MACE-MPA-0 (machine-learned potential) run on Al₇Co₂Mn₂ (C2/m, No. 12), ε_biax = -1% in the (001) plane finished: ΔE vs. the undeformed cell = 1.829 meV/atom, mean in-plane stress σ_∥ (positive = tensile) = -2.236 GPa